First-principles data

## SiH3Cl* → SiH2Cl* + H* on I-precovered, Si-terminated Mo3Si(110) (5.9 I/nm²), 1.35 nm² of surface per periodic cell
optB88-vdW//rev-vdW-DF2 results
remark: not checked against measurements
reaction energy at infinite separation of the adsorbed species: 0.77 eV

## Si0.5Ge0.5(100)-(2×1), with one Cl on each dimer atom, etch step (*Ge)(*Si)GeCl2 + H(g) → (*Si)GeHCl2 + *Ge• (H• breaking the Ge-Ge back bond; once the site has reacted with 1 Cl2), at a site with one Ge that starts bonded to Cl at 2.18, Cl at 2.27, Si at 2.44 and Ge at 2.52 Å, whose 2.52 Å bond breaks, 1.22 nm² cell
HSE06-D3(BJ)//r2SCAN+rVV10 results
remark: not checked against measurements; includes the strain of a crowded layer; one random arrangement of the alloy; other bonds change too
energy of reaction (infinitely separated reactants to product): -1.76 eV

## 4H-SiC(0001):H (1 H per top Si), etch step (*C)3SiH + Cl(g) → (*C)3Si• + HCl(g) (Cl• taking H), computational cell spanning 0.98 nm² in the surface plane
HSE06-D3(BJ)//r2SCAN+rVV10 results
remark: not checked against measurements; on the hexagonally stacked one of this polytype's two terraces; without the halogen atom's spin-orbit coupling
reaction energy from separated reactants to separated products: -0.58 eV

## the reaction MoH2* + H* → MoH* + H2* on Mo/Si-terminated tetragonal MoSi2(110)
rev-vdW-DF2 results
remark: this method puts whole depositions too far uphill
reaction energy at infinite separation of the adsorbed species: 0.62 eV